Computed values

Crystal  Symmetry  Theory  Volume [A^3/atom]
Hg₂MgSeTe₂  I4̄m2  PET-OMAD-S (machine-learned potential)  32